Calculated properties

Within r2SCAN, a single F-for-O substitution in amorphous-phase InGaZnO4 (remark: a learned potential made the glass; not checked against measurements) is found to have an RMS deviation of the O vacancy filling reaction energy from its site average (source ½F2, q = +2 unfilled and +1 filled, electron chemical potential at the CBM) of 0.40 eV.